Simulation summary

Crystal & System & Method & Remark & Isotropic ¹⁷O hyperfine coupling a [MHz] & Axial ¹⁷O hyperfine coupling b (A∥ = a + 2b) [MHz] & Quadrupole coupling eQVzz/h of ¹⁷O [MHz] & Net spin on the atom (in its Voronoi cell) [electrons] \\
\hline
baddeleyite-type HfO$_2$ & Nb–C complex (Nb$_{Hf}$–C$_{O}$), charge 0, spin 1/2, on the O site with 4 Hf at a mean 2.20 Å, about C1 symmetry, nucleus: O with 1 Nb at 2.03 Å and 2 Hf at 2.08 to 2.13 Å, 2.73 Å from the atom with the most spin & PBEsol on HSE06 geometries & this charge is never the stable one & -5.39 & -3.18 & -1.43 & 0.019 \\